First-principles data

MS0 predicts that Pt3Ag2 (P-3m1) has a formation enthalpy of 0.0 eV/atom.
rMS-RPBEl gives AgScSe2 (R-3m) a formation enthalpy of -1.0 eV/atom.
SCAN+rVV10 gives InGa2Sb3 (I-4m2) a formation enthalpy of -0.1 eV/atom.
DFT-r2SCAN predicts that LuSc2InN4 (P4/mmm) has a formation enthalpy of -1.6 eV/atom.
PET-OMAD-S (machine-learned potential) predicts that Ag3PS4 (I-42m) has a formation enthalpy of -0.2 eV/atom.
RPA@r2SCAN predicts that BaNiAs (P-6m2) has a formation enthalpy of -0.8 eV/atom.
DFT-r2SCAN gives Sr2CuO2Br (R-3m) a formation enthalpy of -2.3 eV/atom.
DFT-HSE06 gives SrCaZr2O6 (Imm2) a formation enthalpy of -3.4 eV/atom.